First-principles data

According to GGA-PBEsol, MoS6SnTa2 (P6_322) has a magnetic moment of 0.00 μB/atom.
According to r2SCAN meta-GGA, WZ aluminum arsenide has a magnetic moment of 0.00 μB/atom.
At the r2SCAN meta-GGA level, zinc tin phosphide (P-4m2) shows an average volume per atom of 22.6 Å^3/atom.
According to phonons alone in r2SCAN, at 300 K, BeCZr (P6_3/mmc) has a r2SCAN electron mean free path at 300 K of 31.6 nm.
According to Boltzmann equation in PET-MAD, on a structure that the potential relaxed and DFT didn't, ordered Ga0.5Al0.5P (P-4m2) (temperature: 300, grain: 20) has a coherence fraction κC/κL at 300 K (MLIP, BTE) of 0.10 %, a four-phonon scattering rate normalized to the total rate for heat-carrying phonons at 300 K (BTE with MLP force constants) of 7.2 %, a phonon MFP at 50% of cumulative κL at 300 K from the Boltzmann transport equation with an MLIP of 239.0 nm, a lattice thermal conductivity κa at 300 K (Boltzmann transport, ML potential) of 53.16 W/mK, a lattice contribution to the thermal conductivity along b at 300 K (Boltzmann transport, ML interatomic potential) of 53.16 W/mK and a lattice thermal conductivity along the c axis at 300 K (BTE, MLIP) of 37.99 W/mK.
According to r2SCAN meta-GGA, N2SrTa(10-14) surface (R-3m) has an electron work function of 1.50 eV.
According to r2SCAN meta-GGA, the (0001) surface of LaSi3O2 (P-3m1) has an ionization potential of 4.17 eV.
According to r2SCAN+rVV10, K2N3Re (Cmcm) has a magnetic moment of 0.00 μB/atom.